Simulation summary

1. cubic carbon (C) (Fd-3m, #227), Rh_{C}, charge +1, no free-carrier scattering, 1e20 defects/cm³: HSE06 (partly with r2SCAN force constants) + T-matrix and Boltzmann transport (remark: the same calculation in r2SCAN missed its lab check on dopants that give free carriers; from a small supercell, whose images affect the defect strongly) phonon thermal conductivity at 300 K with the defect's mass mismatch but unchanged force constants 587 W/(m K), κ_lat at 300 K with the defect modeled as a pure force-constant perturbation 1100 W/(m K)
2. reaction SnF(NH2)2(g) + e⁻ → Sn(NH2)2(g) + F⁻(g): PBE0-D3(BJ)//ωB97X-D3(BJ) (remark: not checked against measurements) 0 K thermochemical limit for the reaction -0.07 eV
3. the aqueous cleavage of the Ti-N bond of Ti(OOH)(OH)2-NHTi(OH)3 (a cluster model of titanium nitride in peroxide) by water, 3 further explicit waters, in pure water, hydrolysis: PBE0-D3(BJ)/SMD//B3LYP-D4 (remark: this method missed its lab check; the change with temperature is unreliable; the metal has fewer neighbors than in many solids, so may react far more easily than its film; the metal may hold too few waters; ωB97M-V's barriers on metals are below measured ones; forms with a further bridge, which can be much lower, were left out) log10 of the reaction rate per bond in 1/s from the Eyring equation for pure water at 80 °C 8.9, log10 of the reaction rate per bond in 1/s from the Eyring equation for pure water at 160 °C 8.0
4. gaseous Cu(hfac)⁻, doublet, anion of: (hexafluoroacetylacetonato)copper: ωB97X-D3(BJ) Cu partial atomic charge (Hirshfeld) 0.35 e, Hirshfeld charge on the hexafluoroacetylacetonato ligand -1.35 e, Hirshfeld spin population ρ_spin(Cu) 0.02, Hirshfeld spin population on the hexafluoroacetylacetonato ligand 0.98
5. one Pt atom on free-standing monolayer 1T-PtSe2 with two Se vacancies, one in each face and as close as they can be: HSE06+rVV10 on r2SCAN+rVV10 geometries (remark: the same calculation in r2SCAN+rVV10 missed its lab check) E_sheet + E_free atom − E_sheet+atom at the most stable site 5.84 eV, saddle-point energy for passing through, measured from the free-atom limit -3.87 eV, energy at the most stable site relative to an adatom on the pristine sheet -2.66 eV, ΔE_TS for passing through the sheet (ref. adatom on pristine sheet) -0.69 eV
6. free-standing (-111) slab of monoclinic (P21/c) Hf0.5Zr0.5O2 with 5 cation layers, Hf and Zr in alternate planes, with 2 × (O replaced by 2 F) on each face per 44 Å² cell: r2SCAN+rVV10 (remark: not checked against measurements) distance between cation planes 1 and 2, counting from the side with the higher vacuum potential 3.171 angstrom, distance between cation planes 2 and 3, counting from the side with the higher vacuum potential 3.161 angstrom, distance between cation planes 3 and 4, counting from the side with the higher vacuum potential 3.158 angstrom, distance between cation planes 4 and 5, counting from the side with the higher vacuum potential 3.155 angstrom
7. β-Ga2O3 (C2/m) with 4.17% B occupancy of the Ga sublattice (N_B = 1.6×10²¹ cm⁻³), periodic array of neutral dopants, site beside 4 O, at the undoped r2SCAN lattice, site symmetry m, no spin-orbit coupling: TASK on r2SCAN geometries (remark: not checked against measurements; another form is close in energy, and other methods may prefer it) conduction-band velocity normalised to the undoped value, after correction for supercell folding, at the energy to which one electron per dopant would fill the band 0.98, unfolded conduction-band spectral weight at the Fermi level expected for one electron per dopant 93 %, B-derived fraction of the conduction band (CB) at the nominal Fermi level for one electron per impurity 0.5 %, projection of the pristine host conduction band onto the atom the dopant replaces, at the Fermi energy assuming one electron per dopant 2.2 %
8. CuAl (C2/m), randomly placed Cu atoms on Al sites, 12.0 per 100 lattice sites, or 24% of the Al sites, atoms at rest, averaged over directions: PBEsol + Kubo-Greenwood (remark: not checked against measurements; a cell changed shape, which a film might not allow) residual resistivity ρ_0 21.4 μΩ cm, concentration-normalised residual resistivity of the defects 1.8 μΩ cm per % of sites
9. OH(ad) → H(ad) + O(ad) on PtSi(011) (Si termination, b < a < c): harmonic transition-state theory on RPBE//rev-vdW-DF2 log10 of the forward rate constant in s⁻¹ at 200 °C -3.5, log10 of the forward rate constant in s⁻¹ at 300 °C -0.7, log10 of the forward rate constant in s⁻¹ at 400 °C 1.2
10. hydroxylated monoclinic ZrO2(-111), with 4.5 bridging OH per nm², gain peak (mostly the umbrella of CH3 bonded to Si) in the infrared difference spectrum (after less before, reacting groups only, field normal to the surface, 20 cm-1 line width) of the step O-H* + SiMe3(NMe2) → O-SiMe3* + HNMe2, 1.3 nm² cell: r2SCAN+rVV10 (remark: not checked against measurements; the product may have lower forms) IR intensity gained per cell (single-line equivalent at equal height) 16 km/mol
11. solid Sn(C6H11)3Cl (C6H11 has SMILES [CH-]1CCCCC1), molecular crystal, space group P21/c, 4 formula units per primitive cell: PBE0-D4//rev-vdW-DF2 (remark: the same calculation in rev-vdW-DF2 missed its lab check on differences between like compounds; the crystal's structure is less sure, from a coarse mesh) electronic sublimation energy (no vibrational corrections) 121.3 kJ mol⁻¹, Δ_subH at 298 K (approximated by static Δ_subE − 2RT) 116.4 kJ mol⁻¹, DFT-D4 dispersion term in the electronic sublimation energy 132.9 kJ mol⁻¹
12. the gas-phase dissociative electron attachment e⁻ + AsH2(OtBu) → AsH2 + OtBu⁻: r2SCAN-D4//ωB97X-D3(BJ) (remark: not checked against measurements) 0 K thermochemical limit for the reaction 0.87 eV
13. cubic ruthenium aluminide (RuAl) (Pm-3m, #221), Rh_{Al}: RPBE + defect scattering theory (remark: not checked against measurements) residual resistivity increase per at.% of defects, dilute limit 7.21 μΩ cm per at.%
14. the reaction SiH3F* → SiH3* + F* on Si/Ti-terminated C54-TiSi2(131) (axes a < b < c): harmonic transition-state theory on r2SCAN+rVV10//rev-vdW-DF2 (remark: the same calculation in rev-vdW-DF2 missed its lab check on barriers) log10 of the forward rate constant in s⁻¹ at 200 °C 9.6, log10 of the forward rate constant in s⁻¹ at 300 °C 10.1, log10 of the forward rate constant in s⁻¹ at 400 °C 10.4, log10 of the backward rate constant in site⁻¹ s⁻¹ at 300 °C and unit coverages 0.2, log10 of the probability of reaction per surface impingement from the gas at 300 °C 0.0
15. elementary step CH2C(O)CHC(CH)O* + * → CH2C(O)CHC(C)O* + H* on Mo(111): RPBE//rev-vdW-DF2 forward activation barrier from the adsorbed reactant 0.54 eV
16. reaction TiCpCl2* + AlH(CH3)2Cl* → TiHCpCl2* + Al(CH3)2Cl* on Al-terminated Al3Ti(110): r2SCAN+rVV10//rev-vdW-DF2 (remark: the same calculation in rev-vdW-DF2 missed its lab check; may include the slab's own magnetism; a much lower path may exist) E_TS − E_IS, with the reactants adsorbed separately as the initial state 1.48 eV
17. cubic platinum (Pt) (Fm-3m, #225), mode I cleavage on (111), cut between atomic planes 2.27 Å apart: DFT (r2SCAN) (remark: a lower, probably false magnetic state was set aside) normal traction T_n at rigid opening δ = 1.4 Å 10.5 GPa, normal traction T_n at rigid opening δ = 1.9 Å 5.13 GPa, normal traction T_n at rigid opening δ = 2.6 Å 1.60 GPa, normal traction T_n at rigid opening δ = 3.6 Å 0.29 GPa
18. the Si vacancy on Si-terminated B20 RhSi(110), ideal cut, lowest-energy termination: DFT (r2SCAN) (remark: not checked against measurements; a lower path may exist) hTST prefactor for jumps across [001] 4.4 THz, imaginary frequency of the transition state across [001] (absolute value) 2.9 THz
19. H + Se system (two neutral atoms in free space), lowest electronic state found, head-on collision, by centre-of-mass energy: scalar-relativistic Hartree-Fock (remark: not checked against measurements) r_min(E = 1 eV) 1.079 angstrom, r_min(E = 3 eV) 1.010 angstrom, r_min(E = 10 eV) 0.870 angstrom, r_min(E = 30 eV) 0.690 angstrom, r_min(E = 100 eV) 0.4646 angstrom, r_min(E = 300 eV) 0.2952 angstrom
20. Y2O3(111) (bixbyite, fluorinated, bridging F at 3.1 nm⁻²), surface Y atom (bonded to 3 O and 3 F; 1.3 Å below the surface's top heavy atom): HSE06 ΔSCF on r2SCAN+rVV10 geometries (remark: its lab check passed, but had no case like this; less sure for a transition metal in a compound) XPS chemical shift of Y 3d5/2 from the substrate component 1.16 eV
21. O vacancy with added N near the amorphous HfO2/amorphous In3GaZn2O8 interface, 0.0 Å into the amorphous HfO2 from interface 2: hybrid DFT (HSE06) (remark: one site in one model; not checked against measurements) binding energy of N relative to a free N atom (positive if bound), charge state 0 before and after binding 3.98 eV
22. Au_4/W2N(001), tetragonal β-Mo2N prototype, unterminated, lowest form found, unreacted with the surface: DFT-PBEsol (remark: the same calculation in r2SCAN+rVV10 missed its lab check; the surface is metastable, as it has a lower form) energy gain per atom on clustering of isolated adatoms (positive if clustering is favorable) -0.11 eV, E_(N−1) + E_1 − E_N (adsorbed clusters and isolated adatom) 0.13 eV, energy per atom relative to the bulk metal -0.35 eV, E_bind per atom, free-atom reference (positive = stable) 4.09 eV, splitting energy into 2-atom + 2-atom adsorbed clusters 2.09 eV
23. chlorinated monoclinic HfO2(-111), with 2.3 terminal Cl and 6.9 bridging Cl per nm², etch step *HfCl2 + *O + HF(g) + H2O(g) → *HfCl2-F + *O-H + H2O(g) (HF splitting its H-F bond over HfCl2 and O, with H2O as the proton's relay), at a site where one Hf atom starts bonded to O at 1.98, O at 2.03, O at 2.06, O at 2.17, O at 2.31, Cl at 2.42, Cl at 2.73 Å, 1.31 nm² cell: transition-state theory on HSE06-D3(BJ)//r2SCAN+rVV10 (remark: not checked against measurements; a barrierless path may exist; a higher saddle may lie on the way; includes the strain of a crowded layer; the products lie above the transition state) lg(k/s⁻¹) at 25 °C, reactant already adsorbed -10.4, lg(k/s⁻¹) at 250 °C, reactant already adsorbed -1.5, lg(k/s⁻¹) at 600 °C, reactant already adsorbed 3.1
24. amorphous form of Ga2O3, Ga atom (bonded to 4 O; to 5 O without the defect; 3.52 Å from the defect) at an O vacancy (charge 0; the missing O was bonded to 2 Ga; nearest metals Ga at 1.3 Å, Ga at 1.6 Å, Ga at 3.0 Å, Ga at 3.5 Å and Ga at 3.7 Å): DFT (r2SCAN) (remark: not checked against measurements; a learned potential made the glass; includes a lasting rearrangement of the glass; with the core hole its sign may differ) initial-state gallium 1s core-electron binding energy minus its mean value in the film without defects -0.26 eV, defect-induced initial-state shift in the Ga 1s binding energy of the same atom -0.26 eV